A Zn atom (neighbours O at 1.90, 1.90, 2.04 and 2.22 Å; nearest metal Zn at 2.88 Å; 2.04 Å from the defect) at an O vacancy (charge +2; the missing O was bonded to 1 In and 3 Zn; nearest metals Zn at 2.0 Å, In at 2.3 Å, Zn at 2.4 Å, Zn at 2.5 Å and In at 3.6 Å) in In-Ga-Zn oxide (amorphous, 5:1:6 metal atomic ratio) was studied in r2SCAN ΔSCF (remark: not checked against measurements; a learned potential made the glass; without the cell's charged background, about 0.2 eV higher per unit of positive charge), where its Zn 2p core-level binding energy shift relative to the Zn average in the defect-free film equals 0.65 eV.
A Zn atom (neighbours O at 1.95, 1.98 and 2.12 Å; H at 1.63 Å; nearest metal In at 2.95 Å; 1.63 Å from the defect) at an O vacancy holding one H (charge +1; as H on metal; the missing O was bonded to 1 In and 3 Zn; nearest metals Zn at 1.9 Å, Zn at 2.0 Å, Zn at 2.1 Å, Zn at 2.7 Å and In at 3.0 Å) in amorphous indium-zinc oxide (1:1 In:Zn) was studied in r2SCAN ΔSCF (remark: not checked against measurements; a learned potential made the glass; includes a lasting rearrangement of the glass; without the cell's charged background, about 0.2 eV higher per unit of positive charge), where its Zn 2p core-level binding energy shift relative to the Zn average in the defect-free film equals 0.27 eV.
A Zn atom (neighbours O at 1.84, 1.90 and 2.02 Å; nearest metal Zn at 2.88 Å; 2.37 Å from the defect) at an O vacancy (charge +2; the missing O was bonded to 1 In, 1 Ga and 1 Zn; nearest metals Zn at 2.4 Å, In at 2.5 Å, Ga at 2.7 Å, Zn at 3.0 Å and In at 3.2 Å) in InGaZnO₄ in a low-density amorphous state at 5.53 g/cm³ was studied in HSE06 ΔSCF on r2SCAN geometries (remark: not checked against measurements; a learned potential made the glass; without the cell's charged background, about 0.2 eV higher per unit of positive charge), where its Zn 2p core-level binding energy shift relative to the Zn average in the defect-free film equals 1.19 eV.
Within r2SCAN ΔSCF, a Zn atom (with a share of the trapped electrons; neighbours O at 1.95, 1.96 and 2.07 Å; nearest metal In at 2.58 Å; 3.04 Å from the defect) at interstitial H (charge -1; as a hydroxyl; nearest metals Zn at 2.3 Å, Zn at 2.4 Å, Zn at 2.5 Å, In at 2.8 Å and Zn at 3.0 Å) in amorphous indium-zinc oxide (1:2 In:Zn) (remark: not checked against measurements; a learned potential made the glass; metals trap two of the electrons, and in HSE06 such forms are almost never as stable as charge +1; without the cell's charged background, about 0.2 eV higher per unit of positive charge) is found to have a Zn 2p core-level binding energy shift relative to the Zn average in the defect-free film of 0.01 eV.